{"compound": "Tb2AgZn", "space_group": "P4/mmm", "method": "PBEsol, harmonic", "mean force constant of Zn by PBEsol [N/m]": 51}
{"compound": "Pm2AuZn", "space_group": "P4/mmm", "method": "PBEsol, harmonic", "mean force constant of Zn by PBEsol [N/m]": 47}